Computed values

According to DFT (r2SCAN), an O-for-N substitution neighboring an O-for-N substitution in h-boron nitride (at the measured lattice, charge -1, C1 symmetry, atom: the defect's O with the longer distance to its nearest B, with 2 B as neighbours) has a bond angle B-O-B of 101 degrees.